Compound & Symmetry & System & Theory & Remark & Result \\
\hline
MgCdZn$_6$Se$_8$ & P$\bar{4}$m2 & neutral selenium vacancy (V$_{Se}$) (next to 1 Cd and 3 Zn), 32-atom supercell, referenced to the pure elements & r²SCAN & - & defect formation energy 3.34 eV \\
HfTi$_3$Cr$_3$N$_7$ & I4mm & substitutional oxygen impurity at the nitrogen site (O$_{N}$) (site 6 of 7), 14.3% O doping & r²SCAN+rVV10 & not the ground state & density of states within about 0.4 eV of the Fermi level 0.372 states/eV per atom; spin polarisation near the Fermi level 15.35 %; net spin moment of the cell 8.688 μB; largest spin moment on one atom 2.952 μB \\
LaFe & R$\bar{3}$m & (11$\bar{2}$0) surface, 7.9 Å thick & HSE06 & doubtful: the result may owe much to the strain of another method's geometry & largest spin moment on one atom 2.515 μB \\
V$_4$Rh & C2/m & - & PBEsol & - & density of states within about 0.2 eV of the Fermi level 0.838 states/eV per atom; shear modulus (Hill average) 87.16 GPa; Young's modulus (Hill average) 231.7 GPa; Poisson's ratio (Hill average) 0.329; longitudinal speed of sound in a polycrystal 6.599 km/s; transverse speed of sound in a polycrystal 3.331 km/s \\
Ni$_4$TiSi$_3$ & Cmm2 & - & PET-OMat-S (machine-learned potential) & - & volume 12.0 Å³ per atom \\
Cs2NbSeCl5 & I4mm & - & PET-OMAD-S+D3(BJ) (machine-learned potential) & without LO-TO splitting & top optical phonon 335 cm⁻¹ \\
Cu$_8$Sn & I4/mmm & (001) surface, 3.7 Å thick & r²SCAN+D3(BJ) & - & surface energy 1.83 J/m² \\
Ru$_7$CuAl$_6$ & P4/mmm & - & PET-OMat-S (machine-learned potential) & - & energy of formation -0.46 eV per atom \\
ZrRh$_3$B & Pm$\bar{3}$m & substitutional titanium impurity at the zirconium site (Ti$_{Zr}$), 12.5% Ti doping & r²SCAN & - & lattice constant a 4.102 Å; mean distance from the doped site to its 12 nearest neighbours 2.860 Å; change in volume per atom -0.599 % \\
Sc$_3$Cu & Pnma & (010) surface, 8.7 Å thick & HSE06 & - & computed band gap 0.00 eV \\
K$_2$Al$_2$O$_3$F$_2$ & C2/m & - & HSE06 & - & computed widest gap near the Fermi level 5.733 eV; computed gap between filled and empty levels 5.733 eV \\
SrCaNI & P63mc & S substituting for I, 1 in 8 & r²SCAN+D3(BJ) & - & net spin moment of the cell 1 μB; largest spin moment on one atom 0.374 μB \\
Ba$_2$MgPd$_4$In$_3$ & C222 & substitutional lanthanum impurity at the barium site (La$_{Ba}$), 1 out of 6 & PBEsol & - & substitution energy -0.21 eV \\
LaIrSbO$_6$ & P312 & (11$\bar{2}$0) surface, 10.6 Å thick & r²SCAN & doubtful: the gap is so narrow that the bands may be crossed or inverted & computed band gap 0.11 eV \\
YB$_6$ (yttrium hexaboride) & Pm$\bar{3}$m & substitutional cadmium impurity at the yttrium site (Cd$_{Y}$), 1 out of 8 & HISS & - & density of states within about 0.4 eV of the Fermi level 0.116 states/eV per atom \\
Bi$_5$SbS$_3$Te$_6$ & Cm & atomically thin sheet, 2-layer slab & LDA & - & cleavage energy 0.26 J/m² \\